First-principles data

## Si$_5$Sn [#156], -1.2% (0001) biaxial strain
DFT (r2SCAN) results
lowest zone-center optical phonon frequency (negative if imaginary): 70.95 cm^-1

## wurtzite CdSe [#186], +2.25% shear deformation between [11-20] and [1-100]
PET-OMat-S (machine-learned potential) results
lowest zone-center optical phonon frequency (negative if imaginary): 36.78 cm^-1

## HfNiSi [F-43m]
DFT (PBEsol) results
lowest zone-center optical phonon frequency (negative if imaginary): 247.5 cm^-1

## ordered Cd$_{0.5}$Zn$_{0.5}$Se [#186], +3% biaxial (0001) strain at constant perpendicular cell length
PET-OMat-S (machine-learned potential) results
lowest zone-center optical phonon frequency (negative if imaginary): 32.96 cm^-1

## GeHfO$_4$ [#12], keeping the HfTiO$_4$ lattice
DFT (PBEsol) results
lowest zone-center optical phonon frequency (negative if imaginary): 65.31 cm^-1
⟨ε$_∞$⟩: 3.911
zero-frequency electronic refractive index (directional average): 1.978

## HfN$_3$Ti$_2$ [#139]
SevenNet-0 (machine-learned potential) results
lowest zone-center optical phonon frequency (negative if imaginary): 106.2 cm^-1

## SSeZr [#12], ε_[010] = +0.75%, uniaxial
PET-OMat-S+D3(BJ) (machine-learned potential) results
lowest zone-center optical phonon frequency (negative if imaginary): 67.61 cm^-1

## InS, ultrathin sheet, biaxial in-plane strain ε = +1.5%
DFT (PBE) results
lowest zone-center optical phonon frequency (negative if imaginary): 42.84 cm^-1

## CIn$_2$S [#156], +1% (0001) biaxial strain
DFT (PBEsol) results
lowest zone-center optical phonon frequency (negative if imaginary): 64.90 cm^-1

## ordered Si$_{0.5}$Ge$_{0.5}$ [#186], -4.5% (11-20) biaxial strain
GFN1-xTB (tight binding) results
lowest zone-center optical phonon frequency (negative if imaginary): 42.36 cm^-1

## stannite CdCu$_2$Se$_4$Sn
PBE+D3(BJ) results
lowest zone-center optical phonon frequency (negative if imaginary): 55.29 cm^-1

## TaSe4 [P4/mcc]
PET-OMAD-S (machine-learned potential) results
lowest zone-center optical phonon frequency (negative if imaginary): 87.17 cm^-1